{"compound": "Bi₂PuO₄Te", "space_group": "P4/mmm, tetragonal", "method": "HSE06", "calculated bandgap [eV]": 0.0}
{"compound": "La₂CoZnTe", "space_group": "P4/mmm, tetragonal", "method": "r2SCAN+rVV10", "calculated bandgap [eV]": 0.0}
{"compound": "MgV2O6", "space_group": "P21", "method": "HSE06", "calculated bandgap [eV]": 2.8}
{"compound": "Cs₂U₃O₈(TeO₃)₂", "space_group": "P1̄, triclinic", "method": "HSE06", "calculated bandgap [eV]": 4.0}
{"compound": "Na4Np3TcN8", "space_group": "R-3m", "method": "HSE06", "calculated bandgap [eV]": 0.6}
{"compound": "Sc₆FeGa₂", "space_group": "P6̄2m, hexagonal", "method": "r²SCAN", "calculated bandgap [eV]": 0.0}
{"compound": "K₅USe₅", "space_group": "C2/m, monoclinic", "method": "r2SCAN+rVV10", "calculated bandgap [eV]": 1.2}
{"compound": "LiAm₂O₃", "space_group": "Immm, orthorhombic", "method": "r²SCAN", "calculated bandgap [eV]": 0.0}
{"compound": "MgNi₂RhN", "space_group": "P4/mmm, tetragonal", "method": "r²SCAN", "calculated bandgap [eV]": 0.0}
{"compound": "GeF₃", "space_group": "Fm3̄m, cubic", "method": "HSE06", "calculated bandgap [eV]": 5.2}
{"compound": "SrCaAgIn", "space_group": "F4̄3m, cubic", "method": "HSE06", "calculated bandgap [eV]": 0.0}
{"compound": "CsRbAgF₄", "space_group": "Cmcm, orthorhombic", "method": "HSE06", "calculated bandgap [eV]": 0.2}
{"compound": "Ba₂Ti₄O₉F₂", "space_group": "C2/m, monoclinic", "method": "HSE06", "calculated bandgap [eV]": 4.1}
{"compound": "Sr₄Mg₃Ir₂", "space_group": "C2/m, monoclinic", "method": "r²SCAN", "calculated bandgap [eV]": 0.0}
{"compound": "Ba₂NpO₂N₂", "space_group": "I4/mmm, tetragonal", "method": "HSE06", "calculated bandgap [eV]": 1.5}
{"compound": "Rb2LiUBr6", "space_group": "Fm-3m", "method": "HSE06", "calculated bandgap [eV]": 2.8}